Q: What does rev-vdW-DF2 give for Si2Cl6 on PF3-precovered (3.2 nm⁻²) Si-terminated tetragonal MoSi2(112) (simulation cell of 1.24 nm² in the surface plane) (remark: an adsorbed state may be short-lived)?
A: The longest Cl-Si bond length in the adsorbate is 2.06 Å and the Si–Si bond length in the adsorbate is 2.35 Å.

Task: estimate the rev-vdW-DF2 result for SiHCl3 adsorbed on Si-terminated C54-TiSi2(111) precovered with 8.8 Br per nm² (1.36 nm² cell) (remark: the surface itself rearranges; the layer has a lower arrangement that the search missed; the search may have missed a lower arrangement of the layer; may include a further rebuilding of the surface; the layer is metastable).
Answer: longest Cl-Si bond length in the adsorbate 2.05 Å and d(Si–H) in the adsorbate 1.48 Å

Task: estimate the rev-vdW-DF2 result for SiCl4 adsorbed on Si-terminated Mo3Si(110) precovered with 8.9 Si per nm² (1.35 nm² cell).
Answer: longest Cl-Si bond length in the adsorbate 2.04 Å